Simulation summary

CdMgSe2 [R3m, rhombohedral] was studied in r²SCAN and r²SCAN+rVV10, where its electronic part of the relative permittivity (εel) equals 5.21, its ionic part of the relative permittivity equals 2.79, its refractive index (RI) equals 2.28, its birefringence Δn equals 0.018, its reflectance R (hν < Eg) equals 0.153 and its high-frequency polarizability α∞ equals 15.2 Å³ per formula unit.
Within hybrid DFT (HSE06), SnAl2S4 [Cccm, orthorhombic] is found to have an electronic part of the relative permittivity (εel) of 6.44, a refractive index (RI) of 2.54, a birefringence Δn of 0.202, a reflectance R (hν < Eg) of 0.189 and a high-frequency polarizability α∞ of 24.5 Å³ per formula unit.
TeS [P212121] was studied in hybrid DFT (HSE06), where its electronic part of the relative permittivity (εel) equals 7.67, its refractive index (RI) equals 2.77, its birefringence Δn equals 0.654, its reflectance R (hν < Eg) equals 0.220 and its high-frequency polarizability α∞ equals 10.6 Å³ per formula unit.
cubic antiperovskite Ca3SbN was studied in hybrid DFT (HSE06), where its electronic part of the relative permittivity (εel) equals 8.11, its refractive index (RI) equals 2.85, its birefringence Δn equals 0.000, its reflectance R (hν < Eg) equals 0.231 and its high-frequency polarizability α∞ equals 19.1 Å³ per formula unit.
Within r²SCAN and r²SCAN+rVV10, Ba2SiSe3S [P21/m] is found to have an electronic part of the relative permittivity (εel) of 5.01, an ionic part of the relative permittivity of 11.3, a refractive index (RI) of 2.24, a birefringence Δn of 0.052, a reflectance R (hν < Eg) of 0.146 and a high-frequency polarizability α∞ of 28.0 Å³ per formula unit.
BaLa2F8 [C2/m] was studied in hybrid DFT (HSE06), where its electronic part of the relative permittivity (εel) equals 2.41, its refractive index (RI) equals 1.55, its birefringence Δn equals 0.036, its reflectance R (hν < Eg) equals 0.047 and its high-frequency polarizability α∞ equals 13.4 Å³ per formula unit.
ZrAsO4F [C2/m, monoclinic] was studied in DFT (r2SCAN), where its electronic part of the relative permittivity (εel) equals 3.48, its ionic part of the relative permittivity equals 9.00, its refractive index (RI) equals 1.86, its birefringence Δn equals 0.053, its reflectance R (hν < Eg) equals 0.091 and its high-frequency polarizability α∞ equals 9.82 Å³ per formula unit.
YGdO3 [Pnma, orthorhombic] was studied in hybrid DFT (HSE06), where its electronic part of the relative permittivity (εel) equals 3.94, its refractive index (RI) equals 1.98, its birefringence Δn equals 0.051, its reflectance R (hν < Eg) equals 0.109 and its high-frequency polarizability α∞ equals 8.62 Å³ per formula unit.
Within DFT (r2SCAN), Bi3In5S12 [C2/m] is found to have an electronic part of the relative permittivity (εel) of 8.85, an ionic part of the relative permittivity of 34.3, a refractive index (RI) of 2.98, a birefringence Δn of 0.200, a reflectance R (hν < Eg) of 0.247 and a high-frequency polarizability α∞ of 81.3 Å³ per formula unit.
CuFeO5P [Pnma, orthorhombic] was studied in r²SCAN+U and HSE06, where its electronic part of the relative permittivity (εel) equals 3.93, its ionic part of the relative permittivity equals 6.75, its refractive index (RI) equals 1.98, its birefringence Δn equals 0.098, its reflectance R (hν < Eg) equals 0.108 and its high-frequency polarizability α∞ equals 10.2 Å³ per formula unit.
Within DFT (r2SCAN), Cd3ZnS4 [P-43m] is found to have an electronic part of the relative permittivity (εel) of 5.51, an ionic part of the relative permittivity of 3.55, a refractive index (RI) of 2.35, a birefringence Δn of 0.000, a reflectance R (hν < Eg) of 0.162 and a high-frequency polarizability α∞ of 27.3 Å³ per formula unit.
Na3BS3 [C2/c, monoclinic] was studied in DFT (r2SCAN), where its electronic part of the relative permittivity (εel) equals 3.47, its refractive index (RI) equals 1.86, its birefringence Δn equals 0.172, its reflectance R (hν < Eg) equals 0.091, its high-frequency polarizability α∞ equals 15.5 Å³ per formula unit and its highest LO frequency of the IR-active modes equals 842 cm⁻¹.
CrBaF5 [P212121, orthorhombic] was studied in r²SCAN+U and HSE06, where its electronic part of the relative permittivity (εel) equals 2.42, its ionic part of the relative permittivity equals 5.87, its refractive index (RI) equals 1.56, its birefringence Δn equals 0.029, its reflectance R (hν < Eg) equals 0.047 and its high-frequency polarizability α∞ equals 7.51 Å³ per formula unit.
Within r²SCAN+U and HSE06, MgCoTeO6 [P-31c] is found to have an electronic part of the relative permittivity (εel) of 4.79, an ionic part of the relative permittivity of 6.42, a refractive index (RI) of 2.19, a birefringence Δn of 0.482, a reflectance R (hν < Eg) of 0.139 and a high-frequency polarizability α∞ of 12.6 Å³ per formula unit.
Within hybrid DFT (HSE06), BaSiP2 [I-42d, tetragonal] is found to have an electronic part of the relative permittivity (εel) of 8.60, a refractive index (RI) of 2.93, a birefringence Δn of 0.275, a reflectance R (hν < Eg) of 0.242 and a high-frequency polarizability α∞ of 16.7 Å³ per formula unit.
anti-Ruddlesden-Popper Ba4Sb2O was studied in hybrid DFT (HSE06), where its electronic part of the relative permittivity (εel) equals 7.68, its refractive index (RI) equals 2.77, its birefringence Δn equals 0.109, its reflectance R (hν < Eg) equals 0.221 and its high-frequency polarizability α∞ equals 41.4 Å³ per formula unit.